First-principles data

1. monoclinic HfO2 in P21/c, monoclinic, complex of substitutional zirconium on the hafnium site and substitutional lutetium on the hafnium site, charge +1, spin 1, about C1 symmetry, nucleus: O with 2 Hf at 2.04 to 2.09 Å and 1 Lu at 2.13 Å, 2.84 Å from the atom with the most spin: r2SCAN on HSE06 geometries CQ(¹⁷O) 1.56 MHz, Voronoi spin population of the atom 0.080 electrons